Relaxed structures from a DFT study of atomic F adsorbed on Rh(111) precovered with 11.9 Zn per nm²

They can include metastable forms and reference structures, such as a clean host or a free molecule. Learned potentials proposed many of the starting structures, and made any amorphous part.

A slab (FRh64Zn12), relaxed in rev-vdW-DF2 with the first 32 atoms held:
77
Lattice="10.7803 0 0 -5.3901 9.336 0 0 0 22.5" pbc="T T F"
Rh 0 1.556 6
Rh 2.695 1.556 6
Rh 5.39 1.556 6
Rh 8.085 1.556 6
Rh -1.347 3.89 6
Rh 1.347 3.89 6
Rh 4.043 3.89 6
Rh 6.738 3.89 6
Rh -2.695 6.224 6
Rh 0 6.224 6
Rh 2.695 6.224 6
Rh 5.39 6.224 6
Rh -4.043 8.558 6
Rh -1.348 8.558 6
Rh 1.348 8.558 6
Rh 4.043 8.558 6
Rh 1.347 0.778 8.2
Rh 4.043 0.778 8.2
Rh 6.738 0.778 8.2
Rh 9.433 0.778 8.2
Rh 0 3.112 8.2
Rh 2.695 3.112 8.2
Rh 5.39 3.112 8.2
Rh 8.085 3.112 8.2
Rh -1.347 5.446 8.2
Rh 1.347 5.446 8.2
Rh 4.043 5.446 8.2
Rh 6.738 5.446 8.2
Rh -2.695 7.78 8.2
Rh 0 7.78 8.2
Rh 2.695 7.78 8.2
Rh 5.39 7.78 8.2
Rh 0.005 0.003 10.363
Rh 2.696 0.002 10.385
Rh 8.091 0 10.379
Rh 1.356 2.33 10.376
Rh 4.041 2.334 10.38
Rh 6.739 2.334 10.37
Rh 9.43 2.334 10.378
Rh -2.694 4.669 10.379
Rh -0.002 4.66 10.368
Rh 2.696 4.664 10.368
Rh 5.387 4.667 10.376
Rh -4.041 7.003 10.37
Rh -1.352 7.006 10.385
Rh 1.344 7.009 10.377
Rh 4.044 6.999 10.368
Rh -0.009 9.333 10.379
Rh 6.729 3.903 12.544
Rh -0.003 1.56 12.558
Rh 2.701 1.565 12.626
Rh 5.404 1.578 12.554
Rh 8.056 1.582 12.594
Rh -1.384 3.908 12.593
Rh 1.34 3.889 12.564
Rh 4.061 3.911 12.585
Rh -2.736 6.209 12.573
Rh -0.007 6.217 12.568
Rh 2.695 6.224 12.565
Rh 5.418 6.204 12.571
Rh -4.061 8.536 12.56
Rh -1.355 8.569 12.619
Rh 1.345 8.571 12.598
Rh 4.051 8.558 12.556
Zn -1.394 6.945 14.643
Zn 4.1 6.974 14.63
Zn 5.461 0.025 14.693
Zn 8.132 0.039 14.671
Zn 1.335 2.332 14.701
Zn 9.345 2.391 14.656
Zn 4.244 2.558 14.67
Zn -0.054 4.652 14.682
Zn 2.718 4.683 14.671
Zn 1.359 6.983 14.701
Zn -2.797 9.208 14.667
Zn 5.394 9.307 14.681
F 4.982 1.393 16.072

A slab (FRh64Zn12), relaxed in rev-vdW-DF2 with the first 32 atoms held:
77
Lattice="10.7803 0 0 -5.3901 9.336 0 0 0 22.5" pbc="T T F"
Rh 0 1.556 6
Rh 2.695 1.556 6
Rh 5.39 1.556 6
Rh 8.085 1.556 6
Rh -1.347 3.89 6
Rh 1.347 3.89 6
Rh 4.043 3.89 6
Rh 6.738 3.89 6
Rh -2.695 6.224 6
Rh 0 6.224 6
Rh 2.695 6.224 6
Rh 5.39 6.224 6
Rh -4.043 8.558 6
Rh -1.348 8.558 6
Rh 1.348 8.558 6
Rh 4.043 8.558 6
Rh 1.347 0.778 8.2
Rh 4.043 0.778 8.2
Rh 6.738 0.778 8.2
Rh 9.433 0.778 8.2
Rh 0 3.112 8.2
Rh 2.695 3.112 8.2
Rh 5.39 3.112 8.2
Rh 8.085 3.112 8.2
Rh -1.347 5.446 8.2
Rh 1.347 5.446 8.2
Rh 4.043 5.446 8.2
Rh 6.738 5.446 8.2
Rh -2.695 7.78 8.2
Rh 0 7.78 8.2
Rh 2.695 7.78 8.2
Rh 5.39 7.78 8.2
Rh 0.006 0.003 10.375
Rh 2.691 0.003 10.373
Rh 5.385 0.006 10.381
Rh 8.09 0.004 10.379
Rh 1.349 2.329 10.379
Rh 4.045 2.333 10.381
Rh 6.737 2.328 10.383
Rh 9.432 2.333 10.379
Rh -2.689 4.669 10.372
Rh 0.001 4.66 10.378
Rh 2.697 4.662 10.377
Rh 5.386 4.668 10.37
Rh -1.354 7.002 10.381
Rh 1.345 7.007 10.371
Rh 4.047 7.002 10.379
Rh 6.737 6.999 10.372
Rh 6.73 3.914 12.533
Rh -0.017 1.564 12.571
Rh 2.697 1.563 12.575
Rh 5.384 1.577 12.606
Rh 8.078 1.577 12.599
Rh -1.362 3.896 12.583
Rh 1.342 3.888 12.597
Rh 4.042 3.895 12.581
Rh -2.731 6.214 12.586
Rh -0.007 6.222 12.57
Rh 2.69 6.224 12.568
Rh 5.413 6.211 12.582
Rh -4.048 8.535 12.572
Rh -1.362 8.566 12.581
Rh 1.342 8.565 12.573
Rh 4.046 8.563 12.583
Zn 5.282 3.209 14.638
Zn 8.178 3.192 14.636
Zn -1.385 6.982 14.646
Zn 4.078 6.98 14.645
Zn 5.387 0.076 14.659
Zn 8.088 0.083 14.655
Zn 1.339 2.316 14.671
Zn -0.088 4.616 14.671
Zn 2.777 4.621 14.67
Zn 1.349 6.986 14.692
Zn -5.378 9.33 14.664
Zn -2.715 9.324 14.666
F 6.731 3.277 15.99

A slab (FRh64Zn12), relaxed in rev-vdW-DF2 with the first 32 atoms held:
77
Lattice="10.7803 0 0 -5.3901 9.336 0 0 0 22.5" pbc="T T F"
Rh 0 1.556 6
Rh 2.695 1.556 6
Rh 5.39 1.556 6
Rh 8.085 1.556 6
Rh -1.347 3.89 6
Rh 1.347 3.89 6
Rh 4.043 3.89 6
Rh 6.738 3.89 6
Rh -2.695 6.224 6
Rh 0 6.224 6
Rh 2.695 6.224 6
Rh 5.39 6.224 6
Rh -4.043 8.558 6
Rh -1.348 8.558 6
Rh 1.348 8.558 6
Rh 4.043 8.558 6
Rh 1.347 0.778 8.2
Rh 4.043 0.778 8.2
Rh 6.738 0.778 8.2
Rh 9.433 0.778 8.2
Rh 0 3.112 8.2
Rh 2.695 3.112 8.2
Rh 5.39 3.112 8.2
Rh 8.085 3.112 8.2
Rh -1.347 5.446 8.2
Rh 1.347 5.446 8.2
Rh 4.043 5.446 8.2
Rh 6.738 5.446 8.2
Rh -2.695 7.78 8.2
Rh 0 7.78 8.2
Rh 2.695 7.78 8.2
Rh 5.39 7.78 8.2
Rh 2.69 0.001 10.371
Rh 5.386 0.002 10.378
Rh 8.092 0.002 10.379
Rh -1.342 2.332 10.378
Rh 1.343 2.332 10.365
Rh 4.04 2.339 10.379
Rh 6.738 2.33 10.375
Rh -2.693 4.668 10.373
Rh -0.002 4.664 10.37
Rh 2.697 4.67 10.379
Rh 5.389 4.667 10.368
Rh -4.039 7.01 10.373
Rh -1.35 6.999 10.368
Rh 1.351 6.999 10.381
Rh 4.042 7.008 10.382
Rh 5.388 9.33 10.384
Rh 6.728 3.908 12.536
Rh 5.423 6.208 12.54
Rh -0.004 1.555 12.576
Rh 2.685 1.567 12.559
Rh 5.403 1.581 12.594
Rh 8.062 1.591 12.569
Rh -1.387 3.909 12.591
Rh 1.334 3.886 12.562
Rh 4.069 3.907 12.606
Rh -2.735 6.209 12.57
Rh -0.013 6.218 12.575
Rh 2.702 6.222 12.607
Rh -4.046 8.537 12.604
Rh -1.36 8.561 12.561
Rh 1.335 8.566 12.573
Rh 4.045 8.557 12.623
Zn 7.987 0.128 14.648
Zn -1.417 6.981 14.633
Zn 5.379 0.053 14.687
Zn 1.336 2.334 14.711
Zn 4.126 2.392 14.664
Zn 9.336 2.39 14.655
Zn 2.683 4.619 14.686
Zn -0.074 4.66 14.68
Zn 4.124 6.84 14.654
Zn 1.334 7.011 14.695
Zn -5.333 9.319 14.72
Zn -2.672 9.334 14.673
F 4.985 7.881 16.072

A slab (FRh64Zn12), relaxed in rev-vdW-DF2 with the first 32 atoms held:
77
Lattice="10.7803 0 0 -5.3901 9.336 0 0 0 22.5" pbc="T T F"
Rh 0 1.556 6
Rh 2.695 1.556 6
Rh 5.39 1.556 6
Rh 8.085 1.556 6
Rh -1.347 3.89 6
Rh 1.347 3.89 6
Rh 4.043 3.89 6
Rh 6.738 3.89 6
Rh -2.695 6.224 6
Rh 0 6.224 6
Rh 2.695 6.224 6
Rh 5.39 6.224 6
Rh -4.043 8.558 6
Rh -1.348 8.558 6
Rh 1.348 8.558 6
Rh 4.043 8.558 6
Rh 1.347 0.778 8.2
Rh 4.043 0.778 8.2
Rh 6.738 0.778 8.2
Rh 9.433 0.778 8.2
Rh 0 3.112 8.2
Rh 2.695 3.112 8.2
Rh 5.39 3.112 8.2
Rh 8.085 3.112 8.2
Rh -1.347 5.446 8.2
Rh 1.347 5.446 8.2
Rh 4.043 5.446 8.2
Rh 6.738 5.446 8.2
Rh -2.695 7.78 8.2
Rh 0 7.78 8.2
Rh 2.695 7.78 8.2
Rh 5.39 7.78 8.2
Rh 2.689 -0.001 10.366
Rh 1.348 2.336 10.357
Rh 4.043 2.335 10.374
Rh 6.74 2.329 10.376
Rh 9.428 2.332 10.375
Rh -2.693 4.668 10.372
Rh -0.001 4.667 10.368
Rh 2.697 4.671 10.375
Rh 5.389 4.672 10.372
Rh -1.348 6.998 10.369
Rh 1.351 7.006 10.395
Rh 4.038 7.004 10.389
Rh 6.734 7.003 10.373
Rh -0.002 9.333 10.384
Rh 2.702 9.332 10.398
Rh 5.389 9.332 10.373
Rh 0 1.573 12.544
Rh 6.733 3.907 12.536
Rh 2.684 1.561 12.561
Rh 5.403 1.585 12.581
Rh 8.062 1.589 12.588
Rh -1.385 3.91 12.589
Rh 1.335 3.885 12.554
Rh 4.072 3.899 12.581
Rh -2.731 6.206 12.572
Rh -0.015 6.218 12.566
Rh 2.698 6.22 12.622
Rh 5.425 6.201 12.566
Rh -4.041 8.536 12.58
Rh -1.369 8.559 12.558
Rh 1.34 8.569 12.637
Rh 4.05 8.563 12.612
Zn 4.186 6.943 14.641
Zn -1.422 6.981 14.637
Zn 0.06 0.025 14.653
Zn 5.345 0.079 14.664
Zn 8.056 0.147 14.696
Zn 1.345 2.341 14.703
Zn 4.128 2.391 14.655
Zn 9.366 2.405 14.656
Zn 2.736 4.607 14.656
Zn -0.067 4.655 14.682
Zn 1.282 6.956 14.709
Zn -2.712 9.305 14.685
F 2.76 7.795 16.017

A slab (FRh64Zn12), relaxed in rev-vdW-DF2 with the first 32 atoms held:
77
Lattice="10.7803 0 0 -5.3901 9.336 0 0 0 22.5" pbc="T T F"
Rh 0 1.556 6
Rh 2.695 1.556 6
Rh 5.39 1.556 6
Rh 8.085 1.556 6
Rh -1.347 3.89 6
Rh 1.347 3.89 6
Rh 4.043 3.89 6
Rh 6.738 3.89 6
Rh -2.695 6.224 6
Rh 0 6.224 6
Rh 2.695 6.224 6
Rh 5.39 6.224 6
Rh -4.043 8.558 6
Rh -1.348 8.558 6
Rh 1.348 8.558 6
Rh 4.043 8.558 6
Rh 1.347 0.778 8.2
Rh 4.043 0.778 8.2
Rh 6.738 0.778 8.2
Rh 9.433 0.778 8.2
Rh 0 3.112 8.2
Rh 2.695 3.112 8.2
Rh 5.39 3.112 8.2
Rh 8.085 3.112 8.2
Rh -1.347 5.446 8.2
Rh 1.347 5.446 8.2
Rh 4.043 5.446 8.2
Rh 6.738 5.446 8.2
Rh -2.695 7.78 8.2
Rh 0 7.78 8.2
Rh 2.695 7.78 8.2
Rh 5.39 7.78 8.2
Rh 0.004 0.002 10.375
Rh 2.692 0.002 10.376
Rh 5.377 0 10.384
Rh 8.096 0.002 10.383
Rh -1.34 2.331 10.389
Rh 1.348 2.334 10.374
Rh 4.036 2.33 10.389
Rh 6.736 2.335 10.372
Rh -2.694 4.67 10.376
Rh -0.005 4.661 10.363
Rh 2.701 4.662 10.363
Rh 5.389 4.671 10.375
Rh -4.043 7.004 10.371
Rh -1.35 7.002 10.373
Rh 1.346 7.007 10.367
Rh 4.043 7.003 10.373
Rh 1.341 3.903 12.542
Rh 6.73 3.905 12.54
Rh 0 1.554 12.607
Rh 2.681 1.554 12.611
Rh 5.407 1.58 12.585
Rh 8.058 1.582 12.583
Rh -1.384 3.911 12.587
Rh 4.066 3.908 12.587
Rh -2.735 6.211 12.575
Rh -0.003 6.218 12.559
Rh 2.689 6.218 12.561
Rh 5.42 6.207 12.576
Rh -4.047 8.537 12.569
Rh -1.361 8.558 12.588
Rh 1.342 8.566 12.582
Rh 4.046 8.557 12.585
Zn -1.36 6.941 14.627
Zn 4.052 6.943 14.625
Zn 5.428 0.077 14.686
Zn 8.05 0.077 14.682
Zn 1.342 2.439 14.669
Zn 4.151 2.41 14.658
Zn 9.317 2.411 14.657
Zn -0.061 4.667 14.679
Zn 2.751 4.67 14.68
Zn 1.348 7 14.698
Zn -2.635 9.273 14.7
Zn 5.325 9.28 14.697
F -4.046 9.141 16.102
